First-principles data

- AlCLi(0001) surface (space group R-3m): r²SCAN ionization potential 2.56 eV
- TaNb2C2 (space group R-3m), interstitial H: r²SCAN binding energy of an extra hydrogen atom to the host lattice 0.32 eV, change in cell volume induced by one extra hydrogen atom 1.8 Å³, M_tot(host cell + one H atom) − M_tot(host cell) 0.00 μB
- Y5NiBi2 (space group Pnma): GGA-PBEsol volume 26.6 Å³/atom
- AgPdF4 (space group C2/m), (111) surface: r²SCAN surface formation energy 0.40 J/m2
- HLa2O6Ta (space group P21): HSE net magnetization 0.00 μB/atom
- Mg2MnO4(001) surface (space group P4122): r²SCAN surface formation energy 1.42 J/m2
- LiTa4C14S8 (space group P3): r²SCAN+rVV10 energy barrier for interlayer sliding 0.11 meV/Å^2, interlayer slip barrier (harder-to-shear interface if there are two) 0.11 meV/Å^2
- N3PtW2(0001) surface (space group P-6m2): r²SCAN surface formation energy 2.56 J/m2
- Na3CuNb2Sb2O12 (space group P-1), (001) surface: r²SCAN E_ads(O) with this run's functional 3.25 eV
- Bi2HgO4 (space group P21/c): r²SCAN+rVV10 bulk modulus 29 GPa
- rhenium trichloride(100) surface (space group P21/m), slab: large: r²SCAN+rVV10 CO adsorption energy E_ads from the exchange-correlation functional used in this trial -0.40 eV
- AlBaO6PbSb (space group F-43m): r²SCAN ρ_calc 7.92 g/cm3, decomposition energy (negative if stable) 77 meV/atom, cohesive energy 5.05 eV per atom